1. BaSrZr2O6 (Amm2), +4.5% shear strain between [010] and [001]: DFT (PBE) (remark: doubtful) directional harmonic mean hole mass ⟨1/m_h*⟩⁻¹ 1.807 m_e
2. theta-Al2O3, P = 7.5 GPa: optB88-vdW directional harmonic mean hole mass ⟨1/m_h*⟩⁻¹ 3.528 m_e
3. ScIn2GaO6 (R3): DFT (r2SCAN) (remark: doubtful) directional harmonic mean hole mass ⟨1/m_h*⟩⁻¹ 1.675 m_e
4. ZrTi3O8 (C222, no. 21), +1.5% strain applied along the [010] axis: r²SCAN+rVV10 (remark: doubtful) directional harmonic mean hole mass ⟨1/m_h*⟩⁻¹ 2.584 m_e
5. SiWO5 (Pm, no. 6), (001) plane strained biaxially by +1.5%, remaining dimensions unchanged: DFT (PBE) (remark: doubtful) directional harmonic mean hole mass ⟨1/m_h*⟩⁻¹ 3.748 m_e
6. MgZn6O7 (Imm2): r²SCAN+D4 directional harmonic mean hole mass ⟨1/m_h*⟩⁻¹ 0.639 m_e
7. Hf2Pt2S7Se (Cm, no. 8): DFT (PBE) directional harmonic mean hole mass ⟨1/m_h*⟩⁻¹ 1.144 m_e
8. InF3 (Pm-3m), -2% biaxial strain in the (110) plane: DFT (LDA) (remark: doubtful) directional harmonic mean hole mass ⟨1/m_h*⟩⁻¹ 2.300 m_e
9. SiGe (I-4m2), -0.8% biaxial strain in the (001) plane: GLLB-SC directional harmonic mean hole mass ⟨1/m_h*⟩⁻¹ 0.163 m_e
10. InGa2Al3N6 (P3m1, no. 156): PBE+SOC directional harmonic mean hole mass ⟨1/m_h*⟩⁻¹ 0.750 m_e
11. Ag2PbO2 (C2/c, no. 15), (001)-plane biaxial strain: -1.5%: DFT (PBE) (remark: doubtful) directional harmonic mean hole mass ⟨1/m_h*⟩⁻¹ 1.031 m_e
12. RbIF2 (R-3m, no. 166): PBE+D3(BJ) directional harmonic mean hole mass ⟨1/m_h*⟩⁻¹ 2.197 m_e
13. SiGe2N4 (P21/m, no. 11): DFT (PBEsol) directional harmonic mean hole mass ⟨1/m_h*⟩⁻¹ 1.357 m_e
14. SnGeSeTe (Pm, no. 6), [100], [010] shear strain component = +3.6%: r²SCAN+rVV10 directional harmonic mean hole mass ⟨1/m_h*⟩⁻¹ 0.407 m_e, strain energy E_s 3.992 meV/atom, shear stress τ 1.269 GPa
15. MgGeN2 (P3m1, no. 156): DFT (PBEsol) (remark: doubtful: the gap is so narrow that the bands may be inverted) directional harmonic mean hole mass ⟨1/m_h*⟩⁻¹ 0.330 m_e
16. CsH2PO4 (P21/m, no. 11), (001)-plane biaxial strain: +0.75%: revPBE+D3(BJ) (remark: doubtful) directional harmonic mean hole mass ⟨1/m_h*⟩⁻¹ 5.958 m_e
17. MgPb3O4 (I4mm, no. 107): rev-vdW-DF2 (remark: doubtful) directional harmonic mean hole mass ⟨1/m_h*⟩⁻¹ 2.999 m_e
18. WMo3SeTe7 (P3m1, no. 156), (0001)-plane biaxial strain: -0.75%: rev-vdW-DF2 (remark: doubtful) directional harmonic mean hole mass ⟨1/m_h*⟩⁻¹ 1.503 m_e
19. LuTlSSe (R3m, no. 160): PW91 directional harmonic mean hole mass ⟨1/m_h*⟩⁻¹ 0.291 m_e
20. CdZnS2 (P-4m2, no. 115), +1% strain applied along the [110] axis: GLLB-SC directional harmonic mean hole mass ⟨1/m_h*⟩⁻¹ 0.398 m_e
21. BaPbHf2O6 (Amm2, no. 38): DFT (PBEsol) directional harmonic mean hole mass ⟨1/m_h*⟩⁻¹ 1.592 m_e
22. Sn3S5Se (P3m1, no. 156): PBE+D3(BJ) directional harmonic mean hole mass ⟨1/m_h*⟩⁻¹ 0.549 m_e
23. hexagonal BN: DFT (LDA) (remark: doubtful) directional harmonic mean hole mass ⟨1/m_h*⟩⁻¹ 0.921 m_e
24. CaPbSn2O6 (P4/mmm, no. 123): vdW-DF-C09 (remark: doubtful) directional harmonic mean hole mass ⟨1/m_h*⟩⁻¹ 1.792 m_e